Simulation summary

- Ti2CN (P4/mmm, #123): LDA vt (polycrystal) 6.447 km/s, Debye temperature from elastic constants 1007 K
- chalcopyrite ZnGeAs2, substitutional Si impurity at the As site (Si_As), +3% (001) epitaxial strain, dopant fraction 1/16: PBEsol (remark: doubtful) energy of substitution 1.12 eV